Q: What does r²SCAN+rVV10 give for HfCl4 on hydroxylated w-ZnO(0001) with 5.6 bridge-bonded OH per nm² (coverage 0.92 per nm², intact) (remark: the slab has an unscreened polarization field; a bond of the surface opens)?
A: The net charge of the adsorbed species by Bader partitioning is -0.25 e and the vacuum energy level shift on adsorption is 1.91 eV.

Q: What does rev-vdW-DF2 give for adsorbed SiCl2CH3 on Ir(111)?
A: The net charge of the adsorbed species by Bader analysis is 0.45 e, the Δφ on adsorption at 1.03 nm² per adsorbate is -0.40 eV and the highest adsorbate normal-mode frequency (harmonic approximation) is 3032 cm⁻¹.

Q: What does rev-vdW-DF2 give for SiHF adsorbed on Si-terminated MnP-type RhSi(011) (axes b < a < c)?
A: The net charge of the adsorbed species by Bader analysis is 0.45 e, the Δφ on adsorption at 1.58 nm² per adsorbate is 0.09 eV and the highest adsorbate normal-mode frequency (harmonic approximation) is 2068 cm⁻¹.

Q: What does r²SCAN+rVV10 give for the NH3 adsorption complex on clean Re(0001) (coverage 0.95 per nm², intact)?
A: The net charge of the adsorbed species by Bader partitioning is 0.10 e and the adsorption-induced work function change is -0.83 eV.

Task: estimate the r²SCAN+rVV10 result for adsorbed Mo(CO)6 on Si(111):CH3 with every surface Si site bearing one CH3 (coverage 0.87 per nm², intact).
Answer: net charge of the adsorbed species by Bader partitioning -0.02 e and vacuum energy level shift on adsorption -0.02 eV

Q: What does r²SCAN+rVV10 give for SiH2-adsorbed hydroxylated m-HfO2 (-111) surface, 2.3 bridging and 2.3 terminal OH groups/nm² (coverage 0.76 per nm², intact)?
A: The net charge of the adsorbed species by Bader partitioning is 0.26 e and the vacuum energy level shift on adsorption is 0.07 eV.

Q: What does r²SCAN+rVV10 give for SiH2(NEt2)2 adsorbed on Mo(110), with half a layer of O in threefold hollows (2×1) (coverage 0.55 per nm², intact) (remark: at best metastable, as a reacted form is lower in r2SCAN+rVV10)?
A: The net charge of the adsorbed species by Bader partitioning is 0.18 e and the adsorption-induced work function change is -0.92 eV.

Q: What does r²SCAN+rVV10 give for Hf(NMe2)4 adsorbed on Ru(0001), with a full layer of H in fcc hollows (coverage 0.99 per nm², intact) (remark: partly dissociated, with a bond stretched by over 18%; a bond of the surface opens)?
A: The net charge of the adsorbed species by Bader partitioning is 0.40 e and the adsorption-induced work function change is -1.36 eV.